[PET-OMat-S (machine-learned potential)] orthorhombic SrGa2S2Se2 (Cccm, #66): average volume per atom = 26.3 Å3/atom
[hybrid DFT (HSE06)] orthorhombic ordered In0.5Ga0.5P0.25As0.75 (Pmm2, #25): average volume per atom = 24.9 Å3/atom
[DFT-PBEsol] cubic Ti3TaC (Pm-3m, #221): average volume per atom = 14.6 Å3/atom
[OFR2] trigonal MoIr2Si2 (P-3m1, #164): average volume per atom = 14.7 Å3/atom
[optB88-vdW] rhombohedral ordered In0.5Ga0.5N (R3m, #160): average volume per atom = 14.1 Å3/atom
[DFT (r2SCAN)] tetragonal Ru4PdSi5 (P4/mmm, #123): average volume per atom = 12.7 Å3/atom
[r2SCAN+D3(BJ)] monoclinic BaMgB2O5 (C2, #5), +0.5% isotropic strain within the (100) plane: average volume per atom = 13.0 Å3/atom
[hybrid DFT (HSE06)] orthorhombic ordered Cd0.8Zn0.2S0.8Te0.2 (Imm2, #44): average volume per atom = 26.0 Å3/atom
[r2SCAN+D4] monoclinic SrZn2Cl5F (Cm, #8): average volume per atom = 26.7 Å3/atom
[DFT (r2SCAN)] orthorhombic PdNiAuIn (Pmmm, #47), -2% isotropic strain within the (001) plane: average volume per atom = 15.3 Å3/atom
[DFT (r2SCAN)] tetragonal RbKNaTaSe4 (I-4, #82): average volume per atom = 34.5 Å3/atom
[DFT (r2SCAN)] cubic ordered Zn0.75Hg0.25Se (P-43m, #215): average volume per atom = 24.3 Å3/atom